Simulation summary

Ba2ZrTiO6 (space group P4mm), Ta substituting for Zr, 1 in 4 by PET-OMat-S+D3(BJ) (machine-learned potential) → ΔE_sub 1.26 eV
Cd₆STe₅ (space group P3m1, No. 156), Va_Cd⁰ defect (site 4 of 6), supercell size: 36 atoms, reference: pure elements by SevenNet-l3i5 (machine-learned potential) → formation enthalpy 1.49 eV